Computed values

Sc6Ni2PdZn3 (Cmmm, No. 65) by LDA (VWN) (remark: doubtful: it includes the strain energy of another functional's geometry) => energy of mixing from Sc2PdZn and Sc2NiZn in the P4/mmm structure 7.463 meV/atom